HfO2 (Pca21), substitutional carbon on the oxygen site (CO), charge +1, spin 1/2, on the O site with 4 Hf at a mean 2.18 Å, about C1 symmetry, nucleus: Hf with 6 O at 2.02 to 2.35 Å and 1 C at 2.51 Å, 2.51 Å from the atom with the most spin
functional: r2SCAN on HSE06 geometries
remark: the electron may be partly the host's own; the isotropic part lacks core polarization
¹⁷⁷Hf isotropic hyperfine parameter a_iso: 26.7 MHz
dipolar ¹⁷⁷Hf hyperfine coupling constant T (A∥ = a_iso + 2T): 6.59 MHz